ζ′-Au5Sn, under uniaxial strain of -0.75% in the [0001] direction | WC | calculated band gap: 0.00 eV [experimental value: unstrained Au5Sn (R32): band gap 0 eV (a metal, no gap)]
Mg4ZnO5 (I4/m), +1.5% biaxial strain in the (100) plane | DFT (LDA) | energy relative to the unstrained cell: 4.424 meV/atom | mean in-plane stress, positive in tension: 4.985 GPa
Al2PSb (#26), at 4 gigapascals | DFT-PBEsol | volume: 23.2 Å³ per atom
IrSnSe (#14) | SevenNet-0+D3(BJ) (machine-learned potential) | volume: 20.0 Å³ per atom
Rb2SnZn2Te4 (#12) | DFT-PBEsol (remark: doubtful) | static dielectric constant: 20.1
HfMoCo4 (F-43m) | SevenNet-l3i5 (machine-learned potential) | longitudinal speed of sound in a polycrystal: 5.471 km/s | transverse speed of sound in a polycrystal: 2.591 km/s | elastic Debye temperature: 370.9 K
Nb6PdGa (#200) | DFT-r2SCAN | formation energy: -0.20 eV per atom
MgHgZn2Se4 (P3m1) | DFT (LDA) | formation energy: -0.65 eV per atom
Sr4O2IBr3 (#8) | DFT-PBEsol | volume: 27.6 Å³ per atom
RbTaAs2 (I-42d), on the lattice of KTaAs2 | rSCAN | calculated band gap: 0.62 eV
Ni4ZnAl3 (#123) | PET-OMat-S (machine-learned potential) (remark: without LO-TO splitting) | highest zone-center phonon frequency: 344 cm⁻¹
NaCuS (P63/mmc) | DFT-r2SCAN | hole mass (harmonic mean over directions): 0.293 m_e
Sc2TeSe (#187), under uniaxial strain of +3% in the [0001] direction | PET-OMAD-S (machine-learned potential) | energy relative to the unstrained cell: 3.953 meV/atom | uniaxial stress, positive in tension: 1.832 GPa
Ge2SnN4 (R3m) | PET-MAD-S 1.6 (machine-learned potential) | bulk modulus: 212 GPa
Be2CdZnO4 (#156) | MACE-MPA-0 (machine-learned potential) | lowest optical phonon at the zone centre (negative if imaginary): 50.46 cm⁻¹
BeZn3STe3 (#160) | PBEsol+U+SOC | mean electron effective mass: 0.25 electron masses